First-principles data

## Cu3AuSn4Sb4 (space group P-43m)
DFT-r2SCAN results
volume per atom: 24 Å^3/atom

## ordered Rb2S0.5Se0.5 (space group R-3m)
PET-OMAD-S (machine-learned potential) results
bulk modulus B: 16 GPa

## TiAl4 (space group R-3m)
r2SCAN+SOC results
DOS near E_F (about ±0.2 eV): 0.494 states/eV per atom

## GaAl6Sb7 (space group I-4m2)
DFT-HSE06 results
calculated minimum vertical band gap: 1.553 eV